DFT results

Compound  Symmetry  Theory  ΔHf [eV/atom]
KMgNpTe3  P21/m  r²SCAN+rVV10  -1.25
K3Ce3GeSe8  R-3m  r²SCAN+rVV10  -1.60